With r²SCAN, we obtain for Na-doped SnSe (10^18.83 cm⁻³) grown at 370 °C with an anion share of 1 a log10 of the hole concentration in cm⁻³ of 19.65, a log10 dopant solubility [cm^-3] of 20.11 and a chemical-potential supersaturation of -0.256 eV.
With HSE06 defect energies in mass action, we obtain for aluminum-doped 4H-SiC with a doping concentration of 10^19.6 cm⁻³, grown at 1700 °C and anion share 0.8 a log10 of the hole concentration in cm⁻³ of 18.42, a log10 dopant solubility [cm^-3] of 19.61 and a chemical-potential supersaturation of -0.00362 eV.